DFT results

derived from diffusion Monte Carlo on cohesion (with LDA's fixed nodes) and from the RPA on formation and cohesion (on r2SCAN's orbitals) gives monoclinic Sr2C3 (space group #12) a RPA underestimation of the cohesive energy of 0.28 eV/atom. derived from diffusion Monte Carlo on cohesion (with LDA's fixed nodes) and from the RPA on formation and cohesion (on r2SCAN's orbitals) predicts that zinc-blende beryllium sulfide has a RPA underestimation of the cohesive energy of 0.11 eV/atom. derived from diffusion Monte Carlo on cohesion (with LDA's fixed nodes) and from the RPA on formation and cohesion (on r2SCAN's orbitals) gives orthorhombic MgAl2SiN4 (space group #31) a RPA underestimation of the cohesive energy of 0.23 eV/atom. derived from diffusion Monte Carlo on cohesion (with LDA's fixed nodes) and from the RPA on formation and cohesion (on r2SCAN's orbitals) predicts that Rh2O3(II)-type alumina has a RPA underestimation of the cohesive energy of 0.27 eV/atom. derived from diffusion Monte Carlo on cohesion (with LDA's fixed nodes) and from the RPA on formation and cohesion (on r2SCAN's orbitals) gives monoclinic B24C3O2 (space group #8) a RPA underestimation of the cohesive energy of 0.44 eV/atom. derived from diffusion Monte Carlo on cohesion (with LDA's fixed nodes) and from the RPA on formation and cohesion (on r2SCAN's orbitals) gives Ca2SBr2 (space group P-3m1) a RPA underestimation of the cohesive energy of 0.30 eV/atom. derived from diffusion Monte Carlo on cohesion (with LDA's fixed nodes) and from the RPA on formation and cohesion (on r2SCAN's orbitals) predicts that trigonal Ca2MgO3 (space group #164) has a RPA underestimation of the cohesive energy of 0.21 eV/atom. derived from diffusion Monte Carlo on cohesion (with LDA's fixed nodes) and from the RPA on formation and cohesion (on r2SCAN's orbitals) gives Mg2SiO4 (space group Fd-3m) a RPA underestimation of the cohesive energy of 0.21 eV/atom. derived from diffusion Monte Carlo on cohesion (with LDA's fixed nodes) and from the RPA on formation and cohesion (on r2SCAN's orbitals) gives BAsO3 (space group R3) a RPA underestimation of the cohesive energy of 0.25 eV/atom. derived from diffusion Monte Carlo on cohesion (with LDA's fixed nodes) and from the RPA on formation and cohesion (on r2SCAN's orbitals) predicts that rock-salt lithium iodide has a RPA underestimation of the cohesive energy of 0.20 eV/atom. derived from diffusion Monte Carlo on cohesion (with LDA's fixed nodes) and from the RPA on formation and cohesion (on r2SCAN's orbitals) gives 2H-SiC (space group P63mc) a RPA underestimation of the cohesive energy of 0.38 eV/atom. derived from diffusion Monte Carlo on cohesion (with LDA's fixed nodes) and from the RPA on formation and cohesion (on r2SCAN's orbitals) gives dry ice (carbon dioxide) a RPA underestimation of the cohesive energy of 0.32 eV/atom.